First-principles data

O5Pr2S2Ti2 (space group I4/mmm) was studied in r²SCAN, where its density equals 4.96 g/cm³ and its decomposition energy (negative if stable) equals -17 meV per atom. Cu15GeMg8O32 (space group C2/m) was studied in r2SCAN+U, where its density equals 4.67 g/cm³ and its DOS(E_F) equals 0.118 per eV per atom. Cu2S3SeSnZn (space group P1) was studied in r²SCAN, where its density equals 4.90 g/cm³, its decomposition energy (negative if stable) equals 13 meV per atom and its crystal binding energy relative to isolated atoms equals 3.53 eV atom⁻¹. Cr5Se8 (space group C2/m) was studied in optB88-vdW, where its density equals 5.75 g/cm³, its decomposition energy (negative if stable) equals 18 meV per atom and its DOS(E_F) equals 0.31 per eV per atom. ScRhAl (space group I4mm) was studied in r²SCAN, where its density equals 5.85 g/cm³, its crystal binding energy relative to isolated atoms equals 5.21 eV atom⁻¹ and its DOS(E_F) equals 0.56 per eV per atom. Within r2SCAN+U, F32Ni3SnY8 (space group C2/m) is found to have a density of 4.33 g/cm³ and a decomposition energy (negative if stable) of 87 meV per atom. Within r²SCAN, ScCr6Ge6 (space group Amm2) is found to have a density of 6.66 g/cm³, a decomposition energy (negative if stable) of -7 meV per atom, a crystal binding energy relative to isolated atoms of 3.88 eV atom⁻¹ and a DOS(E_F) of 0.29 per eV per atom. Within r²SCAN, GePtSc2 (space group Fm-3m) is found to have a density of 8.09 g/cm³, a decomposition energy (negative if stable) of 166 meV per atom, a crystal binding energy relative to isolated atoms of 5.37 eV atom⁻¹ and a DOS(E_F) of 0.48 per eV per atom. Within r²SCAN, MnGa2 (space group P4/mmm) is found to have a density of 6.71 g/cm³, a decomposition energy (negative if stable) of 25 meV per atom, a crystal binding energy relative to isolated atoms of 3.13 eV atom⁻¹ and a DOS(E_F) of 0.38 per eV per atom. L10 PtZn (space group P4/mmm) was studied in r²SCAN, where its density equals 15.29 g/cm³, its decomposition energy (negative if stable) equals -79 meV per atom, its crystal binding energy relative to isolated atoms equals 4.21 eV atom⁻¹ and its DOS(E_F) equals 0.21 per eV per atom. Within r²SCAN, As3O12RbZr2 (space group R-3c) is found to have a density of 3.83 g/cm³, a decomposition energy (negative if stable) of -40 meV per atom and a crystal binding energy relative to isolated atoms of 5.33 eV atom⁻¹. Within r2SCAN+rVV10, BaO16Sr15 (space group Im-3m) is found to have a density of 5.14 g/cm³, a decomposition energy (negative if stable) of 8 meV per atom and a crystal binding energy relative to isolated atoms of 5.43 eV atom⁻¹. Co4In3Sn (space group R-3m) was studied in r²SCAN, where its density equals 9.67 g/cm³, its decomposition energy (negative if stable) equals 190 meV per atom, its crystal binding energy relative to isolated atoms equals 3.49 eV atom⁻¹ and its DOS(E_F) equals 0.45 per eV per atom. Within r²SCAN, langasite-type Ga5HfLa3O14 is found to have a density of 6.30 g/cm³, a decomposition energy (negative if stable) of 2 meV per atom and a crystal binding energy relative to isolated atoms of 6.02 eV atom⁻¹. Within r2SCAN+rVV10, breyite (CaSiO3) (space group P-1) is found to have a density of 3.12 g/cm³, a decomposition energy (negative if stable) of 8 meV per atom and a crystal binding energy relative to isolated atoms of 6.43 eV atom⁻¹. Experimentally, CaSiO3 (P-1) has a density of 2.883 g/cm³ (wollastonite). Within r2SCAN+rVV10, Al6W (space group Cmcm) is found to have a density of 4.93 g/cm³, a decomposition energy (negative if stable) of 132 meV per atom, a crystal binding energy relative to isolated atoms of 4.42 eV atom⁻¹ and a DOS(E_F) of 0.36 per eV per atom. Within r²SCAN, Al8CoHf2 (space group P4/mmm) is found to have a density of 5.92 g/cm³, a decomposition energy (negative if stable) of 6 meV per atom, a crystal binding energy relative to isolated atoms of 4.63 eV atom⁻¹ and a DOS(E_F) of 0.29 per eV per atom. Within r2SCAN+rVV10, O11Ta2W2 (space group R-3m) is found to have a density of 6.53 g/cm³, a decomposition energy (negative if stable) of 60 meV per atom and a crystal binding energy relative to isolated atoms of 6.93 eV atom⁻¹. benitoite-type BaO9Si3Ti was studied in r²SCAN, where its density equals 3.66 g/cm³, its decomposition energy (negative if stable) equals -21 meV per atom and its crystal binding energy relative to isolated atoms equals 6.51 eV atom⁻¹. As measured, it has a density of 3.65 g/cm³ (benitoite, single crystal). α-Mg3Sb2 was studied in r2SCAN+rVV10, where its density equals 4.05 g/cm³, its decomposition energy (negative if stable) equals 7 meV per atom and its crystal binding energy relative to isolated atoms equals 2.69 eV atom⁻¹. Experimentally, Mg3Sb2 (P-3m1) has a density of 3.99 g/cm³ (hexagonal, 298 K). FeMnZr (space group Amm2) was studied in r²SCAN, where its density equals 7.16 g/cm³, its decomposition energy (negative if stable) equals 44 meV per atom, its crystal binding energy relative to isolated atoms equals 4.67 eV atom⁻¹ and its DOS(E_F) equals 0.60 per eV per atom. Within r²SCAN, GeNa2O4Zn (space group Pc) is found to have a density of 3.89 g/cm³, a decomposition energy (negative if stable) of -20 meV per atom and a crystal binding energy relative to isolated atoms of 4.25 eV atom⁻¹. O4SnSr3 (space group Pmn21) was studied in r²SCAN, where its density equals 5.38 g/cm³, its decomposition energy (negative if stable) equals 79 meV per atom and its crystal binding energy relative to isolated atoms equals 5.07 eV atom⁻¹. 3R-AgFeO2 was studied in r2SCAN+U, where its density equals 6.51 g/cm³ and its decomposition energy (negative if stable) equals -30 meV per atom. As measured, it has a density of 6.39 g/cm³ (delafossite, single crystal, Berman balance in toluene).